CaHg2 in P6/mmm; DFT-r2SCAN; formation energy -0.5 eV/atom [observed: CaHg2 (phase not stated): formation enthalpy = -169 kJ/mol, or -0.584 eV/atom (298 K, Knudsen effusion mass spectrometry)]
TcP2 in Pnnm; DFT-r2SCAN; formation energy -0.4 eV/atom
orthorhombic CaTi₂O₄ in Cmcm, no. 63; DFT-r2SCAN; formation energy -3.2 eV/atom
orthorhombic dithorium oxide phosphate in Cmce, no. 64; DFT-r2SCAN; formation energy -3.3 eV/atom
LiSiON in Pca21; r2SCAN+rVV10; formation energy -2.1 eV/atom
tetragonal K₇Li₄Ca₄Ag₄ in I4/mmm, no. 139; DFT-r2SCAN; formation energy -0.1 eV/atom
tetragonal LaNiAsN in P4/nmm, no. 129; DFT-r2SCAN; formation energy -0.8 eV/atom
hexagonal BaAuBi in P6₃/mmc, no. 194; r2SCAN+rVV10; formation energy -0.9 eV/atom
rhombohedral LiGdReH₆ in R3m, no. 160; DFT-r2SCAN; formation energy -0.4 eV/atom
rhombohedral Pd₄Al₃Si in R3, no. 146; DFT-r2SCAN; formation energy -0.8 eV/atom
cubic YHg in Pm3̄m, no. 221; DFT-r2SCAN; formation energy -0.6 eV/atom
TlBi2F7 in Cm; DFT-r2SCAN; formation energy -2.4 eV/atom
SnWO4 in I41/a; r2SCAN+rVV10; formation energy -2.0 eV/atom [observed: SnWO4 (phase not stated): formation enthalpy = -1163 kJ/mol, or -2.009 eV/atom (298 K)]
Cs2InNbS4 in I-42m; r2SCAN+rVV10; formation energy -1.2 eV/atom
rhombohedral Li₂SrCu₂As₂ in R3̄m, no. 166; DFT-r2SCAN; formation energy -0.8 eV/atom
MgCd2TeO6 in R3; DFT-r2SCAN; formation energy -1.6 eV/atom